DFT results

| Compound | Space group | Theory | Result |
|---|---|---|---|
| BaY₂S₄ | Pnma | HSE06 | calculated smallest direct gap 2.65 eV; calculated E_gap with SO coupling 2.64 eV |
| PbGe(BO₃)₂ | R3̄ | r2SCAN | density-of-states mass of conduction electrons 0.61 mₑ; effective density of states at the conduction band edge at 300 K 1.2e+19 per cm³; E_CB2 − E_CB1 1.03 eV; hole effective mass 1.9 mₑ; mh* (DOS) 7.7 mₑ; effective density of states in the valence band at 300 K 5.4e+20 per cm³ |
| Ti₂RhPtCu₂Al₂ | P4̄m2 | r2SCAN | incompressibility 179 GPa |
| Sr2LaMg9 | R-3m | r2SCAN | ⟨q_Bader⟩(Sr) 1.19 e; ⟨q_Bader⟩(La) 1.13 e; ⟨q_Bader⟩(Mg) -0.39 e |